Relaxed structures from a DFT study of the P vacancy at the P core of the Lomer edge dislocation in InP (F-43m)

They can include metastable forms and reference structures, such as a clean host or a free molecule. Learned potentials proposed many of the starting structures, and made any amorphous part.

The defect in the dipole's cell (In280P279, net moment 1 μB), relaxed in r2SCAN:
559
Lattice="20.6708 -20.9767 -2.0937 20.6722 20.9767 2.0832 0 0 16.707" pbc="T T T"
In 20.638 -18.753 -0.005
P 22.82 -17.263 -0.006
P 18.636 -17.211 -0.005
In 21.257 -12.775 -0.006
In 25.393 -12.803 -0.007
In 17.206 -12.639 -0.004
In 13.105 -12.495 -0.005
P 23.343 -11.262 -0.007
P 27.552 -11.346 -0.007
P 19.281 -11.198 -0.005
P 11.022 -11.103 -0.003
P 15.2 -11.132 -0.005
In 8.951 -6.916 -0.003
In 13.093 -6.915 -0.004
In 17.18 -6.843 -0.004
In 21.202 -6.737 -0.005
In 25.362 -6.726 -0.006
In 29.586 -6.642 -0.007
In 33.802 -6.642 -0.007
P 11.022 -5.535 -0.003
P 6.933 -5.433 -0.002
P 15.111 -5.434 -0.004
P 19.119 -5.236 -0.005
P 23.238 -5.221 -0.006
P 27.42 -5.162 -0.003
P 35.966 -5.162 -0.005
P 31.694 -5.046 -0.006
In 9.652 -1.224 -0.003
In 12.392 -1.224 -0.003
In 1.562 -0.763 0.002
In 5.721 -0.846 -0.001
In 16.323 -0.845 -0.004
In 20.482 -0.763 -0.003
In 24.698 -0.721 -0.002
In 38.689 -0.72 -0.005
In 29 -0.579 0.015
In 34.386 -0.571 0.015
P 20.222 -20.208 2.086
In 23.115 -15.786 2.079
In 18.99 -15.749 2.08
P 21.1 -14.254 2.081
P 25.274 -14.313 2.08
P 17.127 -14.064 2.09
In 19.294 -9.752 2.084
In 23.363 -9.757 2.081
In 27.549 -9.793 2.08
In 11.022 -9.692 2.077
In 15.202 -9.717 2.08
P 8.923 -8.325 2.084
P 13.121 -8.325 2.083
P 17.255 -8.271 2.082
P 25.452 -8.251 2.081
P 21.313 -8.217 2.083
P 29.622 -8.2 2.08
In 11.022 -4.126 2.085
In 7.064 -4.016 2.086
In 14.98 -4.016 2.086
In 18.897 -3.768 2.083
In 23.021 -3.732 2.082
In 27.276 -3.639 2.081
In 36.111 -3.638 2.079
In 31.693 -3.489 2.08
P 9.072 -2.576 2.085
P 12.972 -2.576 2.086
P 5.254 -2.28 2.087
P 16.79 -2.28 2.084
P 20.881 -2.223 2.083
P 25.052 -2.198 2.081
P 38.334 -2.197 2.079
P 29.376 -2.085 2.082
P 34.011 -2.082 2.079
In 8.494 2.008 2.087
In 13.55 2.008 2.085
In 4.184 2.184 2.088
In 17.861 2.184 2.083
In 22.078 2.223 2.083
In 26.244 2.273 2.081
In 37.145 2.275 2.08
In 30.203 3.138 2.061
In 33.187 3.145 2.102
P 11.023 3.209 2.085
P 6.442 3.61 2.087
P 15.602 3.61 2.084
P 19.896 3.714 2.083
P 24.08 3.764 2.082
P 27.927 4.146 2.078
P 35.465 4.151 2.081
In 8.943 8.012 2.086
In 13.102 8.012 2.085
In 17.323 8.174 2.084
In 21.459 8.201 2.083
In 25.511 8.337 2.081
In 29.611 8.481 2.081
P 11.023 9.609 2.085
P 15.164 9.631 2.085
P 19.373 9.715 2.084
P 23.436 9.778 2.082
P 27.516 9.844 2.082
In 25.536 14.134 2.081
In 21.514 14.239 2.083
In 17.355 14.251 2.086
P 23.597 15.74 2.083
P 19.478 15.756 2.084
In 31.709 5.473 4.006
In 13.077 -12.524 4.125
P 15.183 -11.153 4.147
In 29.001 -0.574 4.146
In 34.388 -0.577 4.146
P 30.58 1.492 4.096
P 32.809 1.487 4.113
P 29.709 7.011 4.114
P 33.693 7.022 4.119
In 20.703 -18.763 4.174
P 22.859 -17.259 4.171
P 18.729 -17.208 4.174
In 21.257 -12.775 4.169
In 25.393 -12.802 4.168
In 17.206 -12.639 4.181
P 23.343 -11.262 4.169
P 27.552 -11.345 4.168
P 19.281 -11.198 4.174
P 11.022 -11.104 4.161
In 8.953 -6.92 4.172
In 13.091 -6.919 4.171
In 17.182 -6.843 4.17
In 21.202 -6.737 4.17
In 25.362 -6.726 4.168
In 29.586 -6.642 4.167
In 33.802 -6.642 4.166
P 11.022 -5.536 4.173
P 6.934 -5.437 4.173
P 15.11 -5.437 4.172
P 19.12 -5.236 4.17
P 23.239 -5.22 4.169
P 27.421 -5.162 4.165
P 35.966 -5.162 4.163
P 31.694 -5.046 4.166
In 9.652 -1.226 4.175
In 12.392 -1.227 4.176
In 1.563 -0.765 4.175
In 5.721 -0.847 4.175
In 16.323 -0.846 4.172
In 20.481 -0.766 4.17
In 24.698 -0.721 4.165
In 38.689 -0.72 4.162
P 7.934 0.615 4.176
P 14.11 0.616 4.174
P 3.748 0.736 4.178
P 18.296 0.736 4.173
P 22.493 0.769 4.173
P 26.715 0.84 4.176
P 36.672 0.842 4.175
In 11.023 4.805 4.172
In 6.649 5.104 4.173
In 15.397 5.104 4.171
In 19.604 5.191 4.168
In 23.731 5.227 4.166
In 27.696 5.541 4.181
In 35.701 5.546 4.183
P 8.918 6.444 4.173
P 13.128 6.444 4.173
P 17.444 6.663 4.171
P 21.619 6.722 4.169
P 25.597 6.909 4.173
In 11.023 11.174 4.173
In 15.168 11.184 4.173
In 19.353 11.22 4.171
In 23.422 11.224 4.171
In 27.514 11.26 4.166
P 17.264 12.726 4.172
P 25.461 12.706 4.168
P 13.094 12.777 4.173
P 21.404 12.759 4.171
In 19.695 17.245 4.172
In 23.819 17.208 4.17
P 21.835 18.754 4.171
In 15.196 -9.729 6.235
In 27.276 -3.637 6.245
In 36.112 -3.638 6.245
P 29.376 -2.076 6.232
P 34.011 -2.077 6.232
In 29.643 8.446 6.202
P 27.537 9.819 6.23
P 20.234 -20.211 6.261
In 23.125 -15.783 6.259
In 19.006 -15.741 6.262
P 25.281 -14.309 6.259
P 21.113 -14.247 6.261
P 17.119 -14.08 6.264
In 19.295 -9.752 6.262
In 23.363 -9.756 6.257
In 27.549 -9.792 6.256
In 11.022 -9.705 6.256
P 8.926 -8.334 6.257
P 13.118 -8.334 6.256
P 17.25 -8.279 6.25
P 21.313 -8.216 6.259
P 25.452 -8.25 6.255
P 29.622 -8.199 6.255
In 11.022 -4.132 6.265
In 7.065 -4.021 6.263
In 14.98 -4.021 6.262
In 18.894 -3.774 6.261
In 23.02 -3.732 6.256
In 31.693 -3.486 6.25
P 9.072 -2.58 6.263
P 12.972 -2.581 6.263
P 5.256 -2.283 6.264
P 16.789 -2.282 6.26
P 20.877 -2.225 6.259
P 25.051 -2.196 6.253
P 38.336 -2.196 6.25
In 8.505 2.008 6.263
In 13.54 2.008 6.261
In 4.211 2.182 6.265
In 17.834 2.182 6.261
In 22.013 2.214 6.261
In 26.108 2.261 6.264
In 37.28 2.262 6.262
In 29.92 2.758 6.26
In 33.47 2.76 6.271
P 11.023 3.21 6.262
P 6.459 3.612 6.263
P 15.586 3.612 6.261
P 19.857 3.718 6.26
P 23.987 3.768 6.261
P 27.813 4.079 6.254
P 35.576 4.082 6.255
P 31.694 4.468 6.293
In 8.944 8.012 6.261
In 13.102 8.012 6.261
In 17.324 8.174 6.259
In 21.461 8.201 6.257
In 25.513 8.335 6.264
P 11.023 9.61 6.261
P 15.164 9.631 6.26
P 19.375 9.714 6.259
P 23.438 9.777 6.259
In 25.534 14.134 6.255
In 21.514 14.239 6.259
In 17.355 14.251 6.259
P 23.596 15.741 6.258
P 19.478 15.757 6.259
In 20.706 -18.763 8.348
P 22.862 -17.259 8.347
P 18.732 -17.21 8.349
In 21.266 -12.769 8.348
In 25.398 -12.799 8.347
P 23.35 -11.256 8.348
P 27.555 -11.342 8.346
P 19.285 -11.2 8.349
In 13.093 -6.931 8.349
In 17.17 -6.863 8.349
In 21.2 -6.737 8.347
In 25.361 -6.726 8.342
In 29.584 -6.642 8.343
In 33.804 -6.642 8.342
P 11.022 -5.548 8.35
P 6.937 -5.443 8.35
P 15.107 -5.443 8.349
P 19.108 -5.249 8.347
P 23.237 -5.22 8.345
P 27.419 -5.16 8.335
P 35.968 -5.16 8.335
P 31.694 -5.047 8.337
In 9.653 -1.227 8.35
In 16.318 -0.849 8.349
In 20.473 -0.77 8.347
In 24.687 -0.731 8.346
In 38.701 -0.731 8.343
In 28.969 -0.649 8.346
In 34.419 -0.649 8.345
P 14.108 0.616 8.35
P 18.289 0.735 8.348
P 22.482 0.766 8.348
P 26.701 0.83 8.347
P 36.687 0.832 8.345
P 30.578 1.369 8.344
In 15.391 5.105 8.349
In 19.591 5.194 8.348
In 23.711 5.235 8.349
In 27.697 5.504 8.345
In 35.693 5.506 8.346
P 17.435 6.668 8.349
P 21.604 6.729 8.349
P 25.598 6.895 8.348
P 29.588 7.133 8.344
P 33.801 7.135 8.346
In 11.023 11.175 8.349
In 15.168 11.184 8.348
In 19.354 11.22 8.347
In 23.422 11.224 8.347
In 27.522 11.245 8.317
P 17.265 12.727 8.347
P 25.468 12.696 8.334
P 13.095 12.777 8.348
P 21.404 12.76 8.347
In 19.696 17.245 8.346
In 23.822 17.203 8.349
P 21.838 18.752 8.347
In 17.21 -12.645 8.35
In 13.135 -12.445 8.351
P 11.022 -11.101 8.35
P 15.233 -11.098 8.35
In 8.951 -6.932 8.35
In 12.392 -1.227 8.35
In 1.571 -0.77 8.352
In 5.726 -0.849 8.352
P 7.936 0.616 8.351
P 3.755 0.735 8.353
P 32.812 1.369 8.351
In 11.023 4.806 8.35
In 6.655 5.105 8.352
In 31.695 5.835 8.368
P 8.921 6.447 8.351
P 13.125 6.447 8.35
P 20.234 -20.211 10.435
In 23.125 -15.783 10.436
In 19.005 -15.74 10.436
P 25.281 -14.309 10.435
P 21.113 -14.247 10.436
P 17.119 -14.08 10.436
In 19.295 -9.751 10.437
In 23.365 -9.753 10.437
In 27.549 -9.79 10.435
In 11.022 -9.704 10.444
P 8.925 -8.333 10.444
P 13.118 -8.333 10.444
P 17.249 -8.279 10.449
P 21.313 -8.215 10.436
P 25.454 -8.244 10.435
P 29.622 -8.195 10.435
In 11.022 -4.133 10.435
In 7.065 -4.022 10.437
In 14.979 -4.022 10.437
In 18.891 -3.776 10.434
In 23.015 -3.736 10.435
In 27.261 -3.661 10.434
In 36.126 -3.66 10.434
In 31.694 -3.508 10.434
P 9.072 -2.581 10.437
P 12.971 -2.582 10.437
P 5.257 -2.284 10.439
P 16.787 -2.283 10.436
P 20.873 -2.228 10.435
P 25.045 -2.203 10.435
P 38.342 -2.203 10.432
P 29.363 -2.117 10.434
P 34.024 -2.116 10.434
In 8.506 2.008 10.439
In 13.539 2.008 10.438
In 4.214 2.181 10.441
In 17.831 2.181 10.436
In 22.009 2.213 10.435
In 26.102 2.251 10.435
In 37.286 2.252 10.433
In 29.913 2.751 10.431
In 33.476 2.752 10.438
P 11.023 3.21 10.439
P 6.46 3.612 10.44
P 15.584 3.612 10.438
P 19.853 3.718 10.437
P 23.984 3.766 10.436
P 27.81 4.07 10.434
P 35.579 4.072 10.434
P 31.694 4.456 10.435
In 8.945 8.014 10.44
In 13.101 8.015 10.439
In 17.319 8.177 10.438
In 21.451 8.207 10.436
In 25.507 8.33 10.434
In 29.581 8.531 10.432
P 11.023 9.613 10.439
P 15.161 9.635 10.439
P 19.367 9.72 10.438
P 23.432 9.777 10.435
P 27.482 9.878 10.434
In 25.546 14.114 10.432
In 21.516 14.24 10.435
In 17.356 14.251 10.434
P 23.608 15.728 10.434
P 19.48 15.757 10.434
In 15.195 -9.73 10.466
In 20.703 -18.763 12.522
P 22.859 -17.259 12.524
P 18.729 -17.208 12.523
In 21.256 -12.774 12.527
In 25.393 -12.801 12.525
In 17.204 -12.639 12.519
P 23.343 -11.26 12.524
P 27.552 -11.343 12.523
P 19.279 -11.198 12.524
P 11.021 -11.103 12.539
In 8.952 -6.92 12.529
In 13.091 -6.919 12.528
In 17.182 -6.842 12.529
In 21.202 -6.737 12.526
In 25.362 -6.725 12.528
In 29.584 -6.641 12.526
In 33.803 -6.641 12.525
P 11.021 -5.536 12.528
P 6.934 -5.436 12.528
P 15.11 -5.436 12.527
P 19.119 -5.235 12.527
P 23.238 -5.219 12.526
P 27.42 -5.16 12.533
P 35.967 -5.158 12.533
P 31.694 -5.047 12.53
In 9.653 -1.228 12.525
In 12.391 -1.228 12.525
In 1.571 -0.771 12.529
In 5.726 -0.849 12.528
In 16.318 -0.849 12.525
In 20.473 -0.771 12.524
In 24.687 -0.731 12.524
In 38.701 -0.731 12.521
In 28.968 -0.65 12.523
In 34.419 -0.647 12.522
P 7.937 0.615 12.527
P 14.107 0.616 12.525
P 3.755 0.735 12.528
P 18.289 0.735 12.524
P 22.481 0.765 12.522
P 26.702 0.83 12.522
P 36.686 0.832 12.521
P 30.577 1.368 12.518
P 32.812 1.371 12.526
In 11.023 4.806 12.527
In 6.654 5.105 12.528
In 15.391 5.105 12.526
In 19.591 5.194 12.525
In 23.711 5.235 12.523
In 27.696 5.504 12.521
In 35.692 5.506 12.521
In 31.694 5.835 12.501
P 8.921 6.447 12.528
P 13.124 6.447 12.527
P 17.435 6.668 12.526
P 21.603 6.729 12.524
P 25.597 6.895 12.52
P 29.587 7.134 12.521
P 33.8 7.135 12.523
In 11.023 11.177 12.528
In 15.168 11.187 12.527
In 19.351 11.224 12.527
In 23.421 11.226 12.522
In 27.519 11.248 12.548
P 17.262 12.733 12.527
P 25.465 12.7 12.532
P 13.094 12.782 12.527
P 21.403 12.762 12.524
In 19.702 17.241 12.525
In 23.826 17.2 12.521
P 21.843 18.748 12.523
In 13.073 -12.529 12.581
P 15.18 -11.156 12.554
P 20.221 -20.206 14.611
In 23.113 -15.786 14.615
In 18.987 -15.749 14.617
P 21.098 -14.254 14.615
P 25.273 -14.313 14.612
P 17.121 -14.065 14.61
In 19.294 -9.752 14.614
In 23.363 -9.756 14.613
In 27.548 -9.793 14.612
In 11.022 -9.692 14.624
In 15.202 -9.716 14.619
P 8.923 -8.325 14.618
P 13.12 -8.325 14.617
P 17.255 -8.271 14.616
P 25.452 -8.25 14.614
P 21.312 -8.217 14.613
P 29.622 -8.2 14.613
In 11.022 -4.126 14.616
In 7.064 -4.016 14.616
In 14.98 -4.016 14.615
In 18.896 -3.768 14.615
In 23.021 -3.731 14.615
In 27.275 -3.638 14.623
In 36.11 -3.635 14.623
In 31.693 -3.486 14.618
P 9.072 -2.576 14.615
P 12.972 -2.577 14.616
P 5.254 -2.28 14.618
P 16.79 -2.279 14.614
P 20.881 -2.221 14.615
P 25.051 -2.196 14.617
P 38.335 -2.195 14.614
P 29.375 -2.079 14.635
P 34.009 -2.073 14.637
In 8.504 2.007 14.616
In 13.54 2.008 14.614
In 4.211 2.181 14.617
In 17.834 2.181 14.612
In 22.013 2.213 14.61
In 26.108 2.26 14.605
In 37.28 2.262 14.603
In 29.92 2.759 14.598
In 33.468 2.762 14.608
P 11.022 3.21 14.616
P 6.458 3.612 14.616
P 15.586 3.612 14.614
P 19.856 3.717 14.613
P 23.987 3.768 14.61
P 27.813 4.08 14.613
P 35.576 4.082 14.613
P 31.693 4.471 14.577
In 8.943 8.014 14.617
In 13.102 8.013 14.616
In 17.323 8.175 14.615
In 21.459 8.202 14.615
In 25.51 8.337 14.603
P 11.023 9.612 14.616
P 15.164 9.633 14.615
P 19.373 9.717 14.615
P 23.436 9.779 14.61
P 27.531 9.824 14.636
In 25.534 14.134 14.614
In 21.514 14.24 14.614
In 17.354 14.252 14.62
P 23.596 15.741 14.614
P 19.478 15.758 14.616
In 29.638 8.454 14.658
P 7.933 0.617 16.704
P 14.111 0.617 16.702
P 3.748 0.737 16.705
P 18.296 0.737 16.701
P 22.494 0.77 16.699
P 26.716 0.84 16.693
P 36.673 0.843 16.692
In 11.022 4.805 16.705
In 6.649 5.104 16.706
In 15.396 5.103 16.704
In 19.602 5.19 16.704
In 23.727 5.226 16.705
In 27.688 5.544 16.684
In 35.694 5.545 16.684
P 8.918 6.444 16.705
P 13.127 6.444 16.704
P 17.442 6.664 16.703
P 21.616 6.723 16.703
P 25.59 6.912 16.694
P 29.693 7.024 16.746
In 11.023 11.174 16.705
In 15.168 11.184 16.704
In 19.353 11.22 16.703
In 23.422 11.225 16.7
In 27.514 11.26 16.704
P 17.264 12.727 16.705
P 25.461 12.706 16.702
P 13.094 12.777 16.706
P 21.404 12.76 16.702
In 19.695 17.246 16.705
In 23.819 17.209 16.703
P 21.835 18.755 16.704
P 30.582 1.484 16.757
P 32.811 1.498 16.773
P 33.679 7.013 16.751
In 31.679 5.476 16.865
